Calculated properties

YZn2AlGa (F222)
functional: OFR2
density of states within about 0.4 eV of the Fermi energy: 0.243 states/eV per atom

Nb3Al (P4/mmm)
functional: DFT-LDA
density of states within about 0.4 eV of the Fermi energy: 0.690 states/eV per atom

MgCdTe2 (#115)
functional: DFT (r2SCAN)
lowest zone-centre optic mode frequency (negative when imaginary): 46.11 1/cm
direction-averaged lattice contribution to the thermal conductivity at 300 K: 6.456 W/(m K)
300 K lattice thermal conductivity (LTC) transverse to the c axis: 6.699 W/(m K)
κL along the c axis at 300 K: 5.969 W/(m K)
isotopically pure lattice thermal conductivity κ_pure at 300 K, averaged over x, y and z: 6.625 W/(m K)

rhombohedral BaTiO3 (#160), +2.25% uniaxial strain along [11-20]
functional: DFT (PBEsol)
remark: doubtful: two programs disagree under PBEsol
static dielectric constant ε0: 98.2
measured: unstrained BaTiO3 (trigonal, R3m): static permittivity 500 (173 to 203 K, approximate, below 1e8 Hz)

Mg2In2S2Se3 (#164)
functional: PET-OMat-S+D3(BJ) (machine-learned potential)
bulk modulus K: 35 GPa

Mg2AgAu4 (#139)
functional: HSEsol
mean atomic volume: 18.3 Å3/atom

NbGa (#63)
functional: PET-OMAD-S (machine-learned potential)
shear modulus (VRH average): 69.92 GPa
modulus of elasticity (Hill average): 182.3 GPa
ν (Hill average): 0.303
speed of sound (longitudinal, polycrystalline): 5.455 km/s
transverse elastic wave velocity in the polycrystal: 2.898 km/s
elastic Debye temperature θD: 380.9 K

NbW3MoC5 (#156)
functional: DFT-LDA
theoretical band-gap energy: 0.00 eV

HfWSi2C4 (#156)
functional: SG4
density of states within about 0.2 eV of the Fermi energy: 0.333 states/eV per atom

Al5PAsSb3 (#160)
functional: DFT (PBEsol)
electron effective mass: 0.13 m₀

CdY3C (#221)
functional: hybrid DFT (HSE06)
density of states within about 0.2 eV of the Fermi energy: 1.097 states/eV per atom

La2SeSF2 (#44)
functional: r2SCAN+D3(BJ)
mean clamped-ion dielectric constant: 5.514
orientationally averaged refractive index in the long-wavelength limit: 2.348

SrSbBiO6 (P312), -3% uniaxial strain along [11-20]
functional: r2SCAN0
theoretical band-gap energy: 4.43 eV

Ca3N2 (P-3m1), +2.4% biaxial strain in the (10-10) plane, other dimensions held
functional: DFT (r2SCAN)
remark: without LO-TO splitting
highest-frequency Γ mode without LO–TO splitting: 405 1/cm

Pb2SrS3 (#71)
functional: DFT (PBEsol)
electron effective mass: 0.25 m₀

LiSrP (#194)
functional: hybrid DFT (HSE06)
theoretical band-gap energy: 2.08 eV

Na3SeO4H (P-43m)
functional: MACE-MPA-0 (machine-learned potential)
mean atomic volume: 14.9 Å3/atom

SrIrGe2 (#166), +1.5% biaxial strain in the (0001) plane
functional: hybrid DFT (HSE06)
density of states within about 0.2 eV of the Fermi energy: 0.546 states/eV per atom
mean Fermi velocity ⟨vF⟩: 4.574 10⁵ m/s
E_strained − E_unstrained: 6.392 meV per atom
mean in-plane stress (negative in compression): 3.024 GPa

Cu2HgPbS4 (I-42m), at 3 GPa
functional: SevenNet-0 (machine-learned potential)
lowest zone-centre optic mode frequency (negative when imaginary): 34.37 1/cm

BaCu3Si (R3m)
functional: DFT-LDA
density of states within about 0.2 eV of the Fermi energy: 0.318 states/eV per atom

Sr2AsI (#166)
functional: GW (G0W0 from r2SCAN)
theoretical minimum vertical band gap: 2.826 eV

IrPdCuGa (F-43m), +1% biaxial strain in the (001) plane
functional: DFT (PBEsol)
theoretical band-gap energy: 0.00 eV

OsPd5 (#65)
functional: DFT-LDA
theoretical band-gap energy: 0.00 eV

CaZrSn2O7 (#5)
functional: hybrid DFT (HSE06)
theoretical band-gap energy: 4.56 eV